Calculated properties

Task: estimate the optPBE-vdW result for a PbTe3(100) slab (#129) (13.4 Å film).
Answer: density of states within about 0.2 eV of the Fermi energy 0.201 states/eV per atom

Task: estimate the r2SCAN-L result for the (001) surface of Ni3Sn (Pmmn) (13.5 Å film).
Answer: density of states within about 0.2 eV of the Fermi energy 0.907 states/eV per atom

Q: What does r2SCAN+rVV10 give for a HfPdNiAl(11-20) slab (#164) (10.4 Å film)?
A: The density of states within about 0.2 eV of the Fermi energy is 0.580 states/eV per atom.

Task: estimate the r2SCAN+SOC result for Cu2GeS3 (#44).
Answer: density of states within about 0.2 eV of the Fermi energy 0.062 states/eV per atom

Q: What does DFT (PBEsol) give for a FeSi2(110) slab (#123) (5.7 Å film)?
A: The density of states within about 0.2 eV of the Fermi energy is 0.857 states/eV per atom.

Q: What does optB86b-vdW give for the (110) surface of L10 NiFe (P4/mmm) (8.7 Å film)?
A: The density of states within about 0.2 eV of the Fermi energy is 0.892 states/eV per atom, the spin polarisation of the electronic states near the Fermi level is -60.99 % and the max. atomic spin moment ms is 2.899 μB.

Task: estimate the DFT (LDA) result for a (110) thin film of FeSi (about 14 Å thick).
Answer: density of states within about 0.2 eV of the Fermi energy 0.411 states/eV per atom

Q: What does DFT (PBEsol) give for the (11-20) surface of SrIrCuZn (R3m) (10.7 Å film)?
A: The density of states within about 0.2 eV of the Fermi energy is 0.435 states/eV per atom.

Q: What does MS-PBEl give for a LaRhGa(10-10) slab (#189) (18.4 Å film)?
A: The density of states within about 0.2 eV of the Fermi energy is 0.749 states/eV per atom.

Q: What does DFT (r2SCAN) give for BaAg2 (#191)?
A: The density of states within about 0.2 eV of the Fermi energy is 0.381 states/eV per atom and the average electron speed at the Fermi level is 6.127 10⁵ m/s.

Task: estimate the DFT (PBEsol) result for Ag6Al (#148).
Answer: density of states within about 0.2 eV of the Fermi energy 0.307 states/eV per atom, G_VRH 28.10 GPa, Young's modulus (Voigt–Reuss–Hill average) 78.16 GPa, elastic constant C11 172.6 GPa, elastic constant C12 99.57 GPa and elastic constant C13 84.87 GPa

Q: What does BEEF-vdW give for a Mg2Y2Cu(100) slab (#72) (12.7 Å film)?
A: The density of states within about 0.2 eV of the Fermi energy is 0.955 states/eV per atom.